Simulation summary

- Hg₂CdSeS₂ in Cmc2₁, orthorhombic, gap: HSE06, wavelength: 2000, height: 310: MPB, on r2SCAN+rVV10 with the gap of HSE06 minimum waveguide pitch (two guides, λ = 2000 nm) 1762 nm